{"formula": "In4TeSe2S", "sg": "P3m1", "case": "Zn substituting for In (site 2 of 4), 1 in 16", "xc": "PBE+D3(BJ)", "ΔE_sub [eV]": 0.5}
{"formula": "TiMoAl6", "sg": "P4/mmm", "case": "tungsten dopant on a titanium site (W_Ti), -1.2% biaxial strain in the (001) plane, 1/4 doping", "xc": "DFT-r2SCAN", "remark": "doubtful: it includes the strain energy of another functional's geometry", "ΔE_sub [eV]": 1.1}
{"formula": "Al", "sg": "I4/mmm", "case": "substitutional silver dopant (Ag_Al), substitution level 1/36", "xc": "DFT-r2SCAN", "remark": "doubtful: it includes the strain energy of another functional's geometry", "ΔE_sub [eV]": 0.2}
{"formula": "InGaBAs3", "sg": "P3m1", "case": "selenium dopant on an arsenic site (Se_As) (next to 3 B and 1 Ga), substitution level 1/12", "xc": "PET-OMat-S (machine-learned potential)", "ΔE_sub [eV]": -0.5}
{"formula": "CuInSSe", "sg": "R3m", "case": "tin dopant on an indium site (Sn_In), substitution level 1/7", "xc": "PET-MAD-S 1.6 (machine-learned potential)", "ΔE_sub [eV]": 1.5}
{"formula": "BaGa4Se7", "sg": "Pc", "case": "sulfur dopant on a selenium site (S_Se) (site 7 of 7), substitution level 1/14", "xc": "PBE+D4", "remark": "doubtful: it includes the strain energy of another functional's geometry", "ΔE_sub [eV]": -0.4}
{"formula": "TaS2", "sg": "R-3m", "case": "nitrogen dopant on a sulfur site (N_S) (site 2 of 2), substitution level 1/16", "xc": "DFT (LDA)", "remark": "doubtful: it includes the strain energy of another functional's geometry", "ΔE_sub [eV]": 0.1}
{"formula": "ScGaAl2O6", "sg": "R3", "case": "silicon dopant on a gallium site (Si_Ga), substitution level 1/4", "xc": "DFT-PBE", "remark": "doubtful: it includes the strain energy of another functional's geometry", "ΔE_sub [eV]": 1.2}
{"formula": "WNbS2Se2", "sg": "P3m1", "case": "nitrogen dopant on a selenium site (N_Se) (next to 3 Nb), substitution level 1/8", "xc": "PET-OMAD-S (machine-learned potential)", "remark": "doubtful: it includes the strain energy of another functional's geometry", "ΔE_sub [eV]": 0.6}
{"formula": "Ge-I", "case": "substitutional gallium dopant (Ga_Ge), substitution level 1/32", "xc": "DFT (LDA)", "ΔE_sub [eV]": 0.1}
{"formula": "IrCoCu2Al4", "sg": "Cmm2", "case": "Ni substituting for Co, 1 in 4", "xc": "DFT-r2SCAN", "ΔE_sub [eV]": 0.1}
{"formula": "ordered Sb2S1.5Te1.5", "case": "lead dopant on an antimony site (Pb_Sb) (site 2 of 2) in a sheet, substitution level 1/8", "xc": "PET-OMat-S+D3(BJ) (machine-learned potential)", "ΔE_sub [eV]": -0.4}
{"formula": "SnGeSb2Te5", "sg": "Cm", "case": "arsenic dopant on a tellurium site (As_Te) (site 2 of 5), substitution level 1/20", "xc": "DFT-PBE", "ΔE_sub [eV]": 0.9}
{"formula": "Ga4As3Sb", "sg": "R3m", "case": "Si substituting for As (site 2 of 3), 1 in 12", "xc": "DFT-r2SCAN", "remark": "doubtful", "ΔE_sub [eV]": 1.3}
{"formula": "thortveitite (Sc2Si2O7)", "sg": "C2/m", "case": "Sb substituting for Si, 1 in 6", "xc": "DFT-PBEsol", "remark": "doubtful: it includes the strain energy of another functional's geometry", "ΔE_sub [eV]": 7.0}
{"formula": "wurtzite BAs", "sg": "P6_3mc", "case": "selenium dopant on an arsenic site (Se_As), -2% biaxial strain in the (0001) plane, 1/18 doping", "xc": "MACE-MPA-0 (machine-learned potential)", "ΔE_sub [eV]": 0.5}